1. bare cubic TaN(100), distorted, reaction MoOF4 → MoF4* + O*, 1.54 nm² periodic slab model: r2SCAN+rVV10 (remark: a structure isn't fully relaxed; the ideal slab's distortion is peculiar to this cell) d_TS(Mo–O) of the bond cleaved in the reaction 3.15 Å, lower bound on the magnitude of the imaginary vibrational frequency at the transition state 134 cm-1, zero-point vibrational energy (ZPVE) correction to the transition-state energy vs separated reactants 0.00 eV
2. aminated (001) surface of monoclinic HfO2 with bridging NH2 and OH densities of 3.8 and 3.8 nm⁻², respectively, reaction MoOCl4 → MoOCl3* + Cl*, 1.06 nm² periodic slab model: r2SCAN+rVV10 (remark: the saddle may be that of another motion; the slab has a lower form) Mo–O separation at the saddle point for the bond that forms 1.91 Å, Cl–Hf separation at the saddle point for the bond that forms 2.74 Å, d_TS(Mo–Cl) of the bond cleaved in the reaction 2.59 Å, lower bound on the magnitude of the imaginary vibrational frequency at the transition state 30 cm-1